DFT results

Q: What does r²SCAN+rVV10 give for the reaction Ga-O + H2S → Ga-SH + H-O of one molecule with one Ga-O bond in Ga2O3 with an amorphous structure (at one 1.79 Å bond picked for a low transition state and for a low product, with the attacked Ga bonded to 4 O, and the leaving O to 2 Ga at an angle of 103° to the bond, in the product) (remark: a learned potential made the glass; other bonds change too; the molecule falls apart with next to no barrier; the attacked bond doesn't fully break)?
A: The Bader charge of the attacked Ga is 1.88 e, the Bader charge of the leaving O is -1.29 e, the Bader charge of the molecule's S is -0.49 e and the Bader charge of the transferred H is 0.64 e.